Formula & Symmetry & Case & Method & Remark & 200 K lattice thermal conductivity [W/(m K)] & 400 K lattice thermal conductivity [W/(m K)] & 600 K lattice thermal conductivity [W/(m K)] \\
\hline
diamond-cubic Ge & Fd-3m & Na on Ge's site, charge -3, Na relaxed off the site, like an interstitial beside a vacancy, no free-carrier scattering, 1e20 defects/cm³ & HSE06 (partly with r2SCAN force constants) + T-matrix and Boltzmann transport & the same calculation in r2SCAN missed its lab check on dopants that give free carriers; from a small supercell, whose images affect the defect strongly; rough, as an atom is too loosely held to be harmonic & 34.3 & 21.6 & 16.3 \\
3C-SiC & - & $\mathrm{Br_{C}}$ defect, charge +1, no free-carrier scattering, 1e20 defects/cm³ & PBEsol (partly with r2SCAN force constants) + T-matrix and Boltzmann transport & the same calculation in r2SCAN missed its lab check on dopants that give free carriers; the defect's scattering is probably a little low; may not be converged in the phonon mesh; from a small supercell, whose images affect the defect strongly & 254 & 146 & 105 \\
wurtzite ZnO & P6$_3$mc, no. 186 & $\mathrm{Ag_{Zn}}$ defect, charge -1, no free-carrier scattering, 1e20 defects/cm³, averaged over directions & r2SCAN + T-matrix and Boltzmann transport & this method missed its lab check on dopants that give free carriers; the defect's scattering is probably a little low; rough, as an atom is too loosely held to be harmonic & 36.8 & 21.0 & 14.4 \\